First-principles data

crystal  system  method  remark  result
monoclinic Hf0.5Zr0.5O2 (P21/c) alloyed with Ce at 6.25% of the metal sites  coherent with the (111) plane of the polar phase at +1% biaxial strain, in its own most stable orientation, one SQS supercell (Hf15Zr15Ce2O64)  HSE06 on r2SCAN+rVV10 geometries  not checked against measurements  calculated band gap (counting any defect levels) 4.27 eV
Lu-doped wurtzite Al0.75Sc0.25N with Lu on 12.5% of cation sites  zero pressure, one Al30Sc12Lu6N48 SQS  HSE06 on r2SCAN+rVV10 geometries  this method missed its lab check  calculated band gap (counting any defect levels) 4.53 eV
a 3-layer stack of BN in Ab Bc Ca stacking  sites lettered from the bottom, anions in capitals  HSE06 on r2SCAN+rVV10 geometries  not checked against measurements  calculated band gap 5.59 eV
ZrO2 in the tetragonal P42/nmc structure with Y replacing 6.25% of the cations, charge-balanced by vacancies on 1.56% of the O sites  coherent with the (111) plane of the polar phase at +1% biaxial strain, in its own most stable orientation, one SQS supercell (Zr30Y2O63)  DFT-PBEsol  not checked against measurements  calculated band gap (counting any defect levels) 3.96 eV
a (100) superlattice of rutile TiO2 and ZrO2  2 and 1 cation planes in turn, stress-free, space group Pnn2  DFT (LDA)  not checked against measurements; the rutile cell can't hold a distortion that may lower it  calculated band gap 2.16 eV
polar orthorhombic (space group No. 29) Hf0.5Zr0.5O2 co-substituted with La (3.12% of cation sites) and Y (3.12% of cation sites) plus compensating O-site vacancies (1.56% of O sites)  zero pressure, one Hf15Zr15LaYO63 SQS  hybrid DFT (HSE06)  not checked against measurements  calculated band gap (counting any defect levels) 4.98 eV
polar o-ZrO2 co-doped with cation-site Sc (3.12%) and anion-site F (1.56%)  fully relaxed, one Zr31ScO63F SQS, uniform shift-across (SA) switching path through Pbcm, O passing through the cation planes  HSE06 on r2SCAN+rVV10 geometries  -  calculated band gap (at the transition state) 5.53 eV
Er-doped wurtzite GaN with Er on 50% of cation sites  zero pressure, one Ga24Er24N48 SQS  hybrid DFT (HSE06)  this method missed its lab check; 4f levels left out  calculated band gap (counting any defect levels) 2.92 eV